Simulation summary

PET-OMat-S (machine-learned potential) run on monoclinic K2HfCu2S4 (space group No. 12) finished: formation energy = -1.10 eV per atom
HSE run on Tl2NaSbO4 (space group I-4) finished: formation energy = -1.13 eV per atom
BEEF-vdW run on BaCu3O4 (space group Pm-3n) (remark: doubtful: it includes the strain energy of another functional's geometry) finished: formation energy = -0.97 eV per atom
TM run on tetragonal W2NbAl5 (space group No. 139) finished: formation energy = -0.13 eV per atom
r²SCAN run on TiFeB2 (space group P21/c) finished: formation energy = -0.54 eV per atom
MACE-MPA-0 (machine-learned potential) run on orthorhombic TaVB4 (space group No. 51) finished: formation energy = -0.70 eV per atom
r²SCAN run on hexagonal YPd2Al3 (space group No. 191) finished: formation energy = -0.91 eV per atom
r²SCAN run on tetragonal Co4LiIn3 (space group No. 123) finished: formation energy = 0.23 eV per atom
MACE-MPA-0 (machine-learned potential) run on tetragonal LiKSO4 (space group No. 82) finished: formation energy = -2.04 eV per atom
r²SCAN run on rhombohedral NaLuTe2 (space group No. 166) finished: formation energy = -1.51 eV per atom
GGA-PBEsol run on TiMoPbC (space group P63mc) finished: formation energy = -0.33 eV per atom
PET-OMat-S (machine-learned potential) run on HfFe4Co (space group F-43m) finished: formation energy = -0.12 eV per atom